Calculated properties

compound & space group & theory & hole effective mass (harmonic mean over directions) [m_0] \\
\hline
Ga$_2$Al$_3$P$_3$As$_2$ & R3m & TASK & 0.299 \\